At the r²SCAN+rVV10 level, the reaction Mo(CO)6 → Mo(CO)5* + CO* at a full inhibitor layer of methanethiol (bound by MeSH → CH3S* + ½ H2; 7.8 per nm²) on bare Mo(110) (1.54 nm² cell) (remark: not checked against measurements) shows an adsorbed-product state energy with respect to the isolated reactants of 0.55 eV.
According to optB88-vdW//r²SCAN+rVV10, the reaction [C5H6O2]H* + Hf(OtBu)4 → [C5H6O2]Hf(OtBu)3* + tBuOH (Hf(OtBu)4 = tetrakis(tert-butoxo)hafnium) at a full inhibitor layer of acetylacetone (enol) (bound by Hacac → C5H7O2* + ½ H2; 2.5 per nm²), less one molecule per cell, on bare ruthenium(0001) (surface cell area 1.57 nm²) (remark: not checked against measurements) has an adsorbed-product state energy with respect to the isolated reactants of -0.97 eV.
According to r²SCAN+rVV10, the reaction [C2H3O2]* + MoOCl4 → Cl* + [C2H3O2]MoOCl3 at a full inhibitor layer of acetic acid (bound by AcOH + OH* → C2H3O2* + H2O; 3.4 per nm²) on non-crystalline SiO2 with 4.1 surface OH groups per square nanometer (surface cell area 1.45 nm²) (remark: not checked against measurements; one patch of a glass that a learned potential made; the slab has a lower form) has an adsorbed-product state energy with respect to the isolated reactants of -0.40 eV and a net reaction energy with reactants and products at infinite separation of 0.11 eV.
At the r²SCAN+rVV10 level, the etch step HBr(g) → Br (on 3 Ta) + H (on 3 Ta) (HBr breaking its H-Br bond) on bare θ-TaN(0001), ending in Ta (0.89 nm² supercell) (remark: not checked against measurements; its electronic state is in doubt; the surface is metastable, as it has a lower form) shows a reaction energy with the separated reactants as the zero of energy of -4.31 eV.